When double perovskite Ba2CuOsO6 (-4.5% biaxial strain in the (001) plane, other dimensions held) is calculated with DFT-PBEsol, the average nearest-neighbor distance ⟨d_NN⟩ is 2.049 Å, the d_min(O–first shell) is 1.884 Å and the maximum first-shell bond length around oxygen is 1.928 Å.
We ran DFT-r2SCAN on triclinic LiBaYICl5 (P1) (on the lattice of LiBaBiICl5) and found that its average nearest-neighbor distance ⟨d_NN⟩ is 2.685 Å and its mean distance d_avg of the 6 nearest atoms from the Y site is 2.713 Å.
We ran DFT-PBEsol on DyFe3B2 (P6/mmm) (+6.75% shear strain between [11-20] and [0001]) and found that its average nearest-neighbor distance ⟨d_NN⟩ is 2.140 Å, its d_min(B–first shell) is 1.994 Å and its maximum first-shell bond length around boron is 2.113 Å.
When chalcopyrite AgGaSe2 (+1.12% shear strain between [001] and [110]) is calculated with DFT-HSE06, the average nearest-neighbor distance ⟨d_NN⟩ is 2.481 Å, the d_min(Se–first shell) is 2.421 Å and the maximum first-shell bond length around selenium is 2.667 Å.
When orthorhombic Zn2OCl2 (Fddd) (+1.5% uniaxial strain along [001], other dimensions held) is calculated with DFT-HSE06, the average nearest-neighbor distance ⟨d_NN⟩ is 2.181 Å, the d_min(Cl–first shell) is 2.442 Å and the maximum first-shell bond length around chlorine is 2.442 Å.
We ran DFT-PBEsol on monoclinic ZnPb2S2Se (C2) (on the lattice of ZnHg2S2Se) and found that its average nearest-neighbor distance ⟨d_NN⟩ is 2.585 Å and its mean distance d_avg of the 2 nearest atoms from the Pb site is 2.810 Å.
We ran DFT-r2SCAN on rhombohedral SnAl2C (R-3m) (on the lattice of GaAl2C) and found that its average nearest-neighbor distance ⟨d_NN⟩ is 2.163 Å and its mean distance d_avg of the 2 nearest atoms from the Sn site is 2.518 Å.
When orthorhombic Au2Al (Immm) (on the lattice of Cd2Al) is calculated with DFT-PBEsol (remark: doubtful), the average nearest-neighbor distance ⟨d_NN⟩ is 2.933 Å.
When monoclinic Bi4Sb3Se (Pm) (on the lattice of Bi4As3Se) is calculated with DFT-PBEsol, the average nearest-neighbor distance ⟨d_NN⟩ is 2.986 Å and the mean distance d_avg of the 6 nearest atoms from the Sb site is 3.014 Å.
When Ru7Al3 (C2/m) (on the lattice of Ru7Ga3) is calculated with DFT-r2SCAN, the average nearest-neighbor distance ⟨d_NN⟩ is 2.559 Å and the Al-site bond distance averaged over the first neighbor shell is 2.754 Å.
We ran rev-vdW-DF2 on monoclinic MnRhCl6 (C2) (spins 120° spiral) and found that its average nearest-neighbor distance ⟨d_NN⟩ is 2.322 Å.
We ran DFT-r2SCAN on tetragonal Ni4FeGa5 (P4/mmm) (on the lattice of Ru4FeGa5) and found that its average nearest-neighbor distance ⟨d_NN⟩ is 2.578 Å.